Simulation summary

| compound | system | theory | remark | min. Al-O bond distance [Å] | distance from Al to its farthest bonded O neighbor [Å] | d(Al–O_ads) [Å] |
|---|---|---|---|---|---|---|
| clean α-Al2O3(0001) surface | surface Al atom (bonded to 3 O, and to O of the adsorbate; 0.5 Å above the adsorbate-free surface's top heavy atom) beside intact adsorbed hexafluoroacetylacetone (enol), coverage 0.73 × 10¹⁴ cm⁻² | r2SCAN+rVV10 | at best metastable, as a reacted form is lower; a bond of the surface opens | 1.70 | 1.86 | 1.81 |